First-principles data

Formula & Method & Remark & Surface-diffusion hop rate per path, second-lowest-barrier direction, 25 °C [s⁻¹] & Surface-diffusion hop rate per path, second-lowest-barrier direction, 100 °C [s⁻¹] & Surface-diffusion hop rate per path, second-lowest-barrier direction, 250 °C [s⁻¹] & Surface-diffusion hop rate per path, second-lowest-barrier direction, 400 °C [s⁻¹] \\
\hline
In/GaN(10-10) (single adatom, bare surface) & transition-state theory on rev-vdW-DF2 & the same calculation in r2SCAN+rVV10 missed its lab check on barriers; the prefactor is assumed, and may be tenfold off & 0.068 & 54 & 120000 & 9.2e+06 \\
single O atom adsorbed on the pristine β-Mo2N(001) surface & transition-state theory on RPBE with rev-vdW-DF2's prefactor & the same calculation in r2SCAN+rVV10 missed its lab check on barriers & 1.4e+06 & 3.3e+07 & 1.2e+09 & 8.7e+09 \\